Calculated properties

compound, space group, case, theory, calculated electronic band gap [eV]
LuO3, Cmcm, "+2% biaxial strain in the (001) plane, other dimensions held", DFT (r2SCAN), 0.00
HgSc₂Se₂Te₂, C2, -, hybrid DFT (HSE06), 1.74
BaCd₂Pb₃S₆, C2/m, -, hybrid DFT (HSE06), 1.77
Sc3InO4Cl2Br2, Fmm2, -, r²SCAN+D3(BJ), 3.16